Simulation summary

crystal & symmetry & case & theory & remark & result \\
\hline
breakup of surface-bound Hf(NH) into an adsorbed HfN fragment and one hydrogen adatom on the hafnium/nitrogen-terminated (100) face of HfN & - & - & RPBE//rev-vdW-DF2 & the program warned about an electronic state; the barrier may be too low, as DFT didn't follow the whole path & E$_{a}$ from the adsorbed reactant 0.94 eV \\
the aqueous equilibrium [Ga(H2O)6]³⁺ + C6H5O⁻ ⇌ [Ga(C6H5O)(H2O)5]²⁺ + H2O & - & ligand, in any protonation state: phenolate & ωB97M-V/SMD//B3LYP-D4 with no outer waters & this method missed its lab check; the method's mean absolute error on like measurements is 8.1 log units & base-10 logarithm of the binding constant K at 25 °C 17.0; standard-state reaction Gibbs free energy (25 °C) -97.3 kJ mol⁻¹ \\
cubic NiSi$_{2}$ (nickel disilicide) & No. 225 & V_Ni–V_Si complex & GGA-PBEsol & the same calculation in r2SCAN missed its lab check on diffusion in compounds; which defect holds an off-stoichiometry is unsure & effective E$_{f}$ of the defect in stoichiometric material at 300 °C 1.53 eV \\
cubic yttrium(III) oxide & - & Ce dopant on an Y site, Wyckoff 8a site, 6-fold coordinated by O, mean neighbour distance 2.28 Å & r2SCAN with HSE06 band edges & less sure for a partly filled d or f shell; the host's gap may be too narrow; not checked against measurements & donor level (0/+1) above E$_{v}$ 3.43 eV; donor level (0/+1) below E$_{c}$ 2.22 eV \\
amorphous SiO2 with 4.1 OH per nm² & - & reaction [C8H10O2Si]H* + RuO4 → [C8H10O2Si]ORuO2(OH)* at a full inhibitor layer of trimethoxy(phenyl)silane (bound by SiPh(OMe)3 + H* → SiC8H11O2* + CH4O; 2.1 per nm²), 1.45 nm² cell, gas at 10 Pa & transition-state theory on rev-vdW-DF2//r2SCAN+rVV10 & not checked against measurements; one patch of a glass that a learned potential made; the slab has a lower form; with estimated vibrations & base-10 logarithm of the per-site net rate in s⁻¹ at 150 °C, assuming no competing reactions -3.9; base-10 logarithm of the per-site net rate in s⁻¹ at 250 °C, assuming no competing reactions -3.2; base-10 logarithm of the per-site net rate in s⁻¹ at 350 °C, assuming no competing reactions -3.0 \\
H/Si(001)-(2×1) (fully covered apart from the reacting sites) & - & band of the C-Si stretch of SiH2 bonded to C and Cl (mixed with the skeletal bend at C bonded to four Si; one mode per cell) at the reacting site after the step SiH2Cl2(g) → SiH2Cl* + Cl* (at the two atoms of one dimer (bare Si and bare C)), simulation cell of 2.4 nm² & r2SCAN+rVV10 & the product may have lower forms & harmonic frequency 779 cm⁻¹; harmonic wavenumber with deuterium substituted for hydrogen 784 cm⁻¹ \\
reaction MoCl4(g) + 2 chd(g) → Mo(s) + 2 C6H6(g) + 4 HCl(g) & - & chd: 1,3-cyclohexadiene & r2SCAN+rVV10//rev-vdW-DF2 & this method missed its lab check, putting depositions too far uphill & ZPE-uncorrected reaction energy (electronic energies only) 0.57 eV; reaction free energy ΔG(T = 200 °C, p$_{i}$ = 1 bar for each gas) -1.47 eV; reaction free energy ΔG(T = 300 °C, p$_{i}$ = 1 bar for each gas) -1.82 eV; reaction free energy ΔG(T = 400 °C, p$_{i}$ = 1 bar for each gas) -2.17 eV \\
amorphous InGaZnO$_{4}$ quenched at 3 K/ps & - & O atom (bonded to 2 In, 1 Ga and 1 Zn at 1.88 to 2.32 Å), sample 5, generated by quenching, no defect introduced & r2SCAN with semicore states & such values missed their lab check; a learned potential made the glass; the sign means little, as η is near 1 & oxygen-17 quadrupolar coupling C_Q -3.53 MHz \\
cubic AlSb (aluminium antimonide) & No. 216 & vacancy-type Frank partial dislocation, b = 1/3⟨111⟩, line direction ⟨110⟩, stacking fault on (111), lowest-energy core structure found, dislocation dipole array with core separation 18 Å & r²SCAN & not checked against measurements & length of the most compressed Al-Sb bond, Sb core 2.60 Å; maximum Al–Sb bond length at the Sb core 2.87 Å; smallest Sb-Sb bond distance at the Sb core 2.92 Å; d$_{max}$(Sb–Sb) at the Sb core 3.32 Å \\
reaction Ta(NH$_{2}$)$_{4}$(g) + e⁻ → Ta(NH$_{2}$)$_{3}$(g) + NH$_{2}$⁻(g) & - & - & B2GP-PLYP-D3(BJ)//ωB97X-D3(BJ) & not checked against measurements & E$_{th}$ (thermochemical, 0 K) 3.29 eV \\
magnesium-doped tetragonal HfO$_{2}$ (space group P42/nmc) with Mg on 6.25% of its cation sites and compensating vacancies on 3.12% of its O sites & - & epitaxially strained to the (111) plane of the polar phase at 0% biaxial strain, in its own lowest-energy orientation, single Hf$_{30}$Mg$_{2}$O$_{62}$ SQS & GGA-PBEsol & not checked against measurements; the tetragonal cell is distorted, and is tetragonal only on average & short lattice constant of the pseudocubic cell 5.043 Å; middle pseudocubic lattice parameter 5.070 Å; longest pseudocubic axis 5.119 Å \\
adsorbate-free Co(0001) surface & - & ordered monolayer of the thiol C4H10S (R-SH → RS* + ½ H2, R = butyl) & rev-vdW-DF2 & this kind of calculation missed its lab check & energetically most favorable coverage on a per-molecule basis (out of 3.81, 4.76 and 5.44) 3.81 molecules/nm² \\